We ran DFT (PBEsol) on tetragonal W3Mo (I4/mmm) (at a (001) biaxial strain of +1%) and found that its N(E) within ~0.4 eV of EF is 0.517 states/eV per atom.
We ran RPBE on Si2GeSn (P3m1) and found that its N(E) within ~0.4 eV of EF is 0.077 states/eV per atom.
We ran r2SCAN meta-GGA on a neutral aluminum monovacancy (VAl) (site 2 of 3) in orthorhombic Al6WNb (Cmmm) (supercell size: 32 atoms) and found that its N(E) within ~0.4 eV of EF is 0.138 states/eV per atom.
We ran vdW-DF on hafnium-site indium (InHf) in trigonal ZrHfSe2Te2 (P-3m1) (1 of 4 replaced) and found that its N(E) within ~0.4 eV of EF is 0.263 states/eV per atom.
We ran DFT-LDA on monoclinic IrCo3Mn4Si4 (Pm) and found that its N(E) within ~0.4 eV of EF is 0.926 states/eV per atom, its degree of spin polarisation around EF is -5.36 %, its highest spin magnetic moment among all atomic sites is 2.410 μB and its energy relative to the composition-weighted average of MnCoSi and MnIrSi in their Pnma forms is 14.34 meV atom⁻¹.
We ran DFT (PBEsol) on TaNb3Mo2 (P-3m1) and found that its N(E) within ~0.4 eV of EF is 0.857 states/eV per atom and its energy relative to the composition-weighted average of TaNb and NbMo in their Pm-3m forms is 8.223 meV atom⁻¹.
When hexagonal Ti2Zr (P6/mmm) is calculated with DFT (PBE), the N(E) within ~0.4 eV of EF is 1.144 states/eV per atom.
When cadmium-site arsenic (AsCd) in L12 CdPt3 (1 of 8 replaced) is calculated with DFT (PBEsol), the N(E) within ~0.4 eV of EF is 0.763 states/eV per atom.
When Nb3C2 (P4/mbm) is calculated with optB88-vdW, the N(E) within ~0.4 eV of EF is 0.458 states/eV per atom.
When orthorhombic NbTiB2 (Amm2) is calculated with BLYP, the N(E) within ~0.4 eV of EF is 0.438 states/eV per atom.
When TaNbN2 (Pmm2) is calculated with DFT (PBE), the N(E) within ~0.4 eV of EF is 0.090 states/eV per atom, the Voigt–Reuss–Hill shear modulus is 232.7 GPa, the Young's modulus E in the Hill approximation is 564.5 GPa and the ν_VRH is 0.213.
When silicon-site gallium (GaSi) (site 5 of 5) in monoclinic SiC (Cm) (1 of 15 replaced) is calculated with r2SCAN meta-GGA, the N(E) within ~0.4 eV of EF is 0.053 states/eV per atom.